crystal, space group, system, theory, remark, highest zone-center phonon [cm⁻¹]
LiScO2, #166, -, DFT (PBEsol), without LO-TO splitting, 811
VNb, #25, -, HISS, doubtful: it relaxed to a cell whose proportions differ from the given one's by over 8%; without LO-TO splitting, 312
Nb2Cr3Mo4, #164, -, MACE-MPA-0 (machine-learned potential), without LO-TO splitting, 258
ScPt2Ga, #123, -, MACE-MPA-0 (machine-learned potential), without LO-TO splitting, 256
Ni4InSn2Sb, #25, -, DFT (PBEsol), without LO-TO splitting, 234
Mn2Pd5Si, #55, -, MACE-MPA-0 (machine-learned potential), not the ground state; without LO-TO splitting, 286
Hf3RhCo2Al3, #189, -, MACE-MPA-0 (machine-learned potential), without LO-TO splitting, 330
Sc6AsP4Bi, #12, -, MACE-MPA-0 (machine-learned potential), without LO-TO splitting, 314
TiS2, -, sheet, DFT (PBEsol), without LO-TO splitting, 389
Au3RuF7, #44, -, DFT (PBEsol), without LO-TO splitting, 596
PbSnBi2, #225, -, MACE-MPA-0 (machine-learned potential), without LO-TO splitting, 64
MgTaCo4Ga2, #123, -, MACE-MPA-0 (machine-learned potential), without LO-TO splitting, 318
KNi2Te2, #139, -, hybrid DFT (HSE06), doubtful: it relaxed to a cell whose proportions differ from the given one's by over 8%; without LO-TO splitting, 206
Ag5Al6, #71, -, DFT (PBEsol), without LO-TO splitting, 284
Sc2Rh4ZnGe, #166, -, DFT (PBEsol), without LO-TO splitting, 275
Cs3PbSb3, #8, -, MACE-MPA-0 (machine-learned potential), without LO-TO splitting, 141
ordered NbW0.8Mo0.2, #123, -, SevenNet-l3i5 (machine-learned potential), without LO-TO splitting, 210
IrPt4Al5, #123, -, PET-OMat-S (machine-learned potential), without LO-TO splitting, 366
Sn3GeSe4, P2/c, -, MACE-MPA-0 (machine-learned potential), without LO-TO splitting, 145
KB2BiO6, #148, -, DFT (PBEsol), without LO-TO splitting, 1201
SrPtP6, #12, -, PET-OMat-S (machine-learned potential), without LO-TO splitting, 462
MoReIrGe, #216, -, PET-OMat-S (machine-learned potential), without LO-TO splitting, 191
La2RhNiB2N2, #115, -, HSE12, without LO-TO splitting, 1054
YNbNi2Sn2, R3m, -, MACE-MPA-0 (machine-learned potential), without LO-TO splitting, 250
tetragonal CHN, I4mm, at 0.5 GPa, vdW-DF-cx, without LO-TO splitting, 2873
RbBiSTe, #160, -, optPBE-vdW, without LO-TO splitting, 198
CdZn4SeTe4, #8, -, SevenNet-l3i5 (machine-learned potential), without LO-TO splitting, 193
YHfTaO6, #163, -, SevenNet-l3i5 (machine-learned potential), without LO-TO splitting, 714
Fe3Co3Ni2, Fmmm, -, SevenNet-l3i5 (machine-learned potential), without LO-TO splitting, 287
La2Te2HF, #187, -, PET-MAD-S 1.6+D3(BJ) (machine-learned potential), without LO-TO splitting, 788
CsRbPtCl4Br2, I-4m2, -, PET-OMat-S (machine-learned potential), without LO-TO splitting, 311
ZnFe3S4, P-43m, -, WC, not the ground state; doubtful; without LO-TO splitting, 368